Simulation summary

At the r²SCAN+rVV10 level, the reaction SiHCl3 → SiHCl2* + Cl* on a-Al2O3 with an OH site density of 7.2 sites/nm² (in-plane cell area 1.11 nm²) (remark: one patch of a glass that a learned potential made; other bonds change too; the slab has a lower form) shows a net Bader charge of the reacting Al atom at the TS of 2.60 e, a net Bader charge of the reacting O atom at the TS of -1.52 e, a net Bader charge of the reacting Si atom at the TS of 3.01 e and a net Bader charge of the reacting Cl atom at the TS of -0.76 e.